{"formula": "monoclinic HfO2(010) between W(110) electrodes", "case": "added Si atom (bonded to 4 O at 1.70 to 1.94 Å; 2.8 Å into the monoclinic HfO2(010) from the electrode's outer plane) at Si on Hf's site (2.8 Å into the monoclinic HfO2(010) from the electrode's outer plane) in a stack", "xc": "LAK ΔSCF on r2SCAN geometries", "remark": "atoms' shifts narrowly missed their lab check; one small model of the interface; includes a wider rearrangement of the stack; atoms move off their sites; the oxide's binding energies are probably too high", "Si 2p BE (vs. EF, calibrated to one measured line) [eV]": 102.12}
{"formula": "a-HfO₂-coated a-InGaZnO₄", "case": "added Si atom (bonded to 4 O at 1.59 to 1.67 Å; 3.4 Å into the amorphous InGaZnO4 from the interface) at Si on Ga's site with added H (charge +2; 2.6 Å into the amorphous InGaZnO4 from the interface) in a stack", "xc": "HSE06 ΔSCF", "remark": "atoms' shifts narrowly missed their lab check; one small model of the interface; includes a wider rearrangement of the stack", "XPS binding energy of Si 2p from the valence-band edge of amorphous InGaZnO₄, with single-line calibration to experiment [eV]": 100.10}